[vdW-DF-cx] tetragonal CNZr2 (space group P4/mmm): total DOS at the Fermi energy = 0.245 states/eV per atom, average Fermi velocity = 8.050 10⁵ m/s